First-principles data

α-arsenic(III) telluride, Cd substituting for As (CdAs), 4i lattice site, nearest-neighbour shell of 6 Te atoms, mean separation 2.87 Å by DD-RSH-CAM → shortest Cd–Te separation, defect charge -1 2.91 angstrom, off-centre displacement of the Cd atom at charge -1 0.16 angstrom